* alpha-quartz SiO2, Mg-on-Si substitution paired with a Ga-on-Si substitution (MgSi–GaSi): HSE06 hybrid DFT (remark: Ga_Si–Mg_Si(-3) may not be converged) complex binding energy (Ga_Si⁻ + Mg_Si²⁻ → (Ga_Si-Mg_Si)³⁻, isolated defects minus complex) -2.12 eV
* 3C-SiC, Zn_i migration, +2 charge state: RPA+ on HSE06's orbitals (remark: this method missed its lab check) three-dimensional diffusion barrier 1.91 eV